Pr6N3S4Br (Pnma), (101) surface, ending in Pr over Pr2NS2Br, from the bulk band edges; DFT-HSE06 (remark: 4f levels left out); electron affinity (EA): 3.15 eV
Zn2InTaN4 (Pmn21), (120) facet, ZnN termination above In, N and ZnN, from the bulk band edges; DFT-r2SCAN; electron affinity (EA): 3.41 eV
gallium nitride, migration of the Sc_Ga–v_Ga pair, -3 charge state; RPA+ on HSE06's orbitals (remark: this method missed its lab check); migration energy barrier E_m within the (0 0 1) plane: 2.29 eV
Li4Ta3NbO12 (R3), titanium-for-tantalum substitution (Ti_Ta), Wyckoff site 3a, (x, y, z) = (0, 0, 0.89), atomic chemical potentials minimizing the defect formation energy; r²SCAN with HSE06 band edges (remark: further charges may be stable); formation energy (E_F = E_g/2): 0.33 eV
alpha-magnesium pyrovanadate (P21/c), missing vanadium atom (Va_V), 4e site (0.36, 0.74, 0.03); r²SCAN with HSE06 band edges (remark: further charges may be stable); E(+/2+) - E_VBM: 1.00 eV; E_CBM - E(+/2+): 3.78 eV; E(0/+) - E_VBM: 1.02 eV; E_CBM - E(0/+): 3.76 eV; E(-/0) - E_VBM: 3.14 eV; E_CBM - E(-/0): 1.64 eV
strontium bismuth tantalate (Aea2), (010) facet, SrO termination above 2 O, from the bulk band edges; DFT-HSE06; electron affinity (EA): 0.70 eV [observed: SrBi2Ta2O9 (Cmc21): electron affinity 3.4 eV (film, XPS)]
Cd3BeTe4 (I-42m), cadmium-on-tellurium antisite defect (Cd_Te), in the growth limit that most favours this defect; r²SCAN+rVV10 with HSE06 band edges; formation energy (E_F = E_g/2): 2.34 eV
BaGd2CoO5 (Immm); r²SCAN+U; total magnetic moment per atom: 0.00 μ_B/atom